DFT results

hexagonal LaCu3Ge2 (P6_3/mmc) by r2SCAN -> D(E) averaged from about 0.4 eV below to about 0.4 eV above E_F 0.376 states/eV per atom
(100)-oriented orthorhombic YMoO3 surface (Pnma), slab thickness = 11.8 Å by HSE12s (remark: not the ground state) -> ionisation energy 3.73 eV
(100)-oriented tetragonal NpAsS surface (P4/nmm), slab thickness = 3.8 Å by HSE06 (remark: doubtful) -> E_vac − E_CBM 4.75 eV
(110)-oriented orthorhombic SiS2 surface (Pna2_1), slab thickness = 13.9 Å by HSE06 -> ⟨d_NN⟩ 2.090 Å, film thickness measured between the outermost atomic centers 13.78 Å, smallest interatomic separation 1.958 Å